β-phase Si3N4 (0001) surface with areal densities of 6.0 NH2/nm² and 6.0 NH/nm², band of the symmetric N-H stretch of NH2 bonded to Si (2 modes per cell) at the reacting site after the step N-H* + Hf(NEtMe)4 → N-Hf(NEtMe)3* + HNEtMe, lateral cell size 1.5 nm² / DFT-PBEsol (remark: the product may have lower forms) / mean length of the stretching bonds: 1.023 Å